{"compound": "monolayer ZrSe2 on NiAl(110)", "method": "r2SCAN+rVV10 with HSE06 band edges", "remark": "this method failed a lab check: a barrier's change between two contacts, against spectra", "φBn [eV]": 0.267, "φBp [eV]": 0.776}
{"compound": "film of W(110) on KCl(001)", "method": "r2SCAN+rVV10 with HSE06 band edges", "φBn [eV]": 2.43}